First-principles data

HSE06 predicts that monoclinic lutetium pyrogermanate (C2/m) has a computed band gap of 5.71 eV.
HSE12s predicts that gadolinium aluminate perovskite (Pnma) has a largest spin moment on one atom of 6.955 μB. Measurements on it find an ordered moment of 6.1 μB (for Gd, below 0.83 of the Néel temperature, neutron diffraction).
r2SCAN gives a neutral Mg vacancy in monoclinic AlGa3Mg2O8 (C2/m) (pure-element reservoirs, 28-atom supercell) a defect formation energy of 9.41 eV.
HSE06 predicts that Cr incorporated on the Ta sublattice in rocksalt tantalum carbide (Fm-3m) (on 1 of 16 sublattice sites) (remark: doubtful) has a net spin moment of the cell of 2.172 μB.
PBEsol+SOC predicts that rhombohedral CoCrLa2O6 (R-3) has a largest spin moment on one atom of 2.491 μB and a largest orbital moment on one atom, in size of 0.022 μB.
LDA predicts that monoclinic CrF5Mn (C2/c) has a largest spin moment on one atom of 4.802 μB.
LDA predicts that GaAl5P5As (Pm) has a computed widest gap near the Fermi level of 1.318 eV and a computed gap between filled and empty levels of 1.318 eV.
r2SCAN+D3(BJ)-ATM predicts that SrGa2O4 (Fd-3m) has an energy of formation of -2.26 eV/atom.
HSE06 predicts that the (001) surface plane of tetragonal AlTi8 (I4/mmm) (t_film = 5.9 Å) has a density of states within about 0.2 eV of the Fermi level of 0.746 states/eV per atom.
LDA gives orthorhombic CaO3Pd (Cmcm) an energy of formation of -1.86 eV/atom.
PBEsol predicts that Ag8In (I4/mmm) has a bulk modulus of 113 GPa.
PBEsol gives Cr incorporated on the Ir sublattice in D019 Ir3Mo (on 1 of 18 sublattice sites) a substitution energy of 0.06 eV.